| Crystal | Space group | Case | Theory | Result |
|---|---|---|---|---|
| TaLaPbSrO6 | #8 | at the lattice parameters of BaSrLaTaO6 | hybrid DFT (HSE06) | calculated bandgap energy 4.31 eV |
| PtIr2Cr3Zr6 | #65 | - | PBEsol+DMFT | calculated bandgap energy 0.00 eV |
| Pd2HfSi | #194 | - | GAM | density of states within about 0.2 eV of the Fermi energy 0.624 states/eV per atom |
| La2SnTe | R-3m | - | DFT (PBEsol) | second-order elastic constant C13 43.09 GPa; second-order elastic constant C33 71.90 GPa; second-order elastic constant C44 45.89 GPa; VRH Poisson's ratio 0.295; longitudinal wave speed cL in a polycrystal 3.649 km/s; speed of sound (shear waves, polycrystal) 1.966 km/s |